First-principles data

Crystal & Symmetry & Case & Theory & Result \\
\hline
MgZn3O4 & Amm2 & +1.5% uniaxial strain along [001] & rigid-ion Morse (force field) & E$_{strain}$ 0.930 meV atom⁻¹; σ$_{uniaxial}$ (tensile > 0) 1.642 GPa \\
NaLaTi$_2$O$_6$ & Amm2, #38 & +5.4% shear strain between [010] and [001] & MACE-MPA-0 (machine-learned potential) & E$_{strain}$ 6.700 meV atom⁻¹; shear stress τ 3.414 GPa \\